DFT results

According to r²SCAN shifted to the HSE06 gap, F$_{6}$OZn$_{4}$ [P6$_{3}$mc] has a long-wavelength refractive index of 1.65, an ε$_{inf}$ of 2.71, a refractive index at 589 nm of 1.66, a birefringence Δn at long wavelengths of 0.004, a birefringence value (Δn) at λ = 589 nm of 0.003 and an Abbe number of 56.
According to DFT-r2SCAN, AgMgSc$_{2}$ [Fm$\bar{3}$m] has a plasma frequency of 4.27 eV, a v$_{F}$,rms of 4.21 ×10⁵ m/s and a ρ$_{0λ}$ product of 11.8 ×10⁻¹⁶ Ω m².
At the r²SCAN+U+rVV10 level, KTiCl3 [P1] shows a 3p orbital population per K atom (occupied states) of 6.0, a VBM-referenced center of mass of the occupied K 3p partial DOS of -14.60 eV, a 3d orbital population per Ti atom (occupied states) of 2.7, a VBM-referenced center of mass of the occupied Ti 3d partial DOS of -1.79 eV, a 3p orbital population per Cl atom (occupied states) of 5.6 and a VBM-referenced center of mass of the occupied Cl 3p partial DOS of -4.61 eV.
At the r²SCAN+rVV10 level, Bi$_{3}$Pd$_{4}$SbSr$_{2}$ [P$\bar{4}$m2] shows a hyperbolic bandwidth of 0.00 eV and an interband ε$_{2}$ averaged over 800–2500 nm of 38.
According to r²SCAN+U, RbMnF$_{4}$·H$_{2}$O [C2/c] has a C$_{44}$ of 8.8 GPa, a C$_{55}$ of 17.0 GPa, a C$_{66}$ of 17.3 GPa, a C$_{15}$ of 16.9 GPa, a C$_{25}$ of 1.9 GPa and a C$_{35}$ of 9.3 GPa.
According to DFT-r2SCAN, Ag$_{7}$AlAu$_{3}$ [P3m1] has an average net Bader charge per Ag atom of -0.01 e, an average net Bader charge per Au atom of -0.41 e and an average net Bader charge per Al atom of 1.32 e.
According to DFT-r2SCAN, Cr$_{8}$Ir [I4/mmm] has a 3d orbital population per Cr atom (occupied states) of 5.0, an occupied Cr 3d band center relative to the Fermi level of -2.58 eV, a 5d orbital population per Ir atom (occupied states) of 8.0 and an occupied Ir 5d band center relative to the Fermi level of -3.66 eV.
At the DFT-r2SCAN level, MgNi$_{11}$ [C2/m] shows a computed electronic band gap of 0.0 eV.
According to r²SCAN+rVV10, CdCl$_{2}$O$_{2}$Pb$_{2}$ [C2/m] has a 2p orbital population per O atom (occupied states) of 5.0, a VBM-referenced center of mass of the occupied O 2p partial DOS of -2.37 eV, a 3p orbital population per Cl atom (occupied states) of 5.6 and a VBM-referenced center of mass of the occupied Cl 3p partial DOS of -2.53 eV.
At the DFT-r2SCAN level, Ba$_{12}$InSr$_{3}$ [P4/mmm] shows a DOS at the Fermi level of 0.54 per eV per atom.
At the DFT-r2SCAN level, PdTiZn [I4mm] shows a mean atomic volume of 15 Å3/atom.
According to DFT-r2SCAN, MgGa [P4/mmm] has an average net Bader charge per Mg atom of 1.52 e and an average net Bader charge per Ga atom of -1.52 e.
At the DFT-r2SCAN level, MgRuSi [P4/nmm] shows a magnitude of the Ru quadrupole coupling constant of 96.8 MHz, a highest zero-field quadrupole resonance frequency of the Ru nuclei of 29.0 MHz, an electric field gradient (EFG) V$_{zz}$ at silicon nuclei of 0.22 ×10²¹ V/m² and an asymmetry parameter of the electric field gradient at Si of 0.00.
According to DFT-r2SCAN, Ag$_{3}$Au$_{4}$Sn [I4/mmm] has a bulk modulus K of 115 GPa.
According to r²SCAN+rVV10, La4GeTeS2 [P2/m] has a La 5d PDOS at E$_{F}$ (states/eV/La atom) of 0.55, a La 4f PDOS at E$_{F}$ (states/eV/La atom) of 0.099, a Ge 4s PDOS at E$_{F}$ (states/eV/Ge atom) of 0.001, a Ge 4p PDOS at E$_{F}$ (states/eV/Ge atom) of 0.17, a Te 5s PDOS at E$_{F}$ (states/eV/Te atom) of 0.001 and a Te 5p PDOS at E$_{F}$ (states/eV/Te atom) of 0.064.
According to DFT-r2SCAN, CaMnRhSi$_{2}$ [I$\bar{4}$m2] has a maximum ρλ over the transport axes of 22.0 ×10⁻¹⁶ Ω m² and a degree of transport spin polarisation of 36 %.